Hf(NMe2)4 adsorbed on bare zinc-blende ZnS(110), non-dissociative adsorption, θ = 0.82 nm⁻² by r2SCAN+rVV10 → shortest Hf-S bond length between adsorbate and surface 2.74 angstrom, shortest N-Zn bond length between adsorbate and surface 2.07 angstrom, maximum change in Hf–N bond length upon adsorption 0.139 angstrom, maximum change in C–N bond length upon adsorption 0.025 angstrom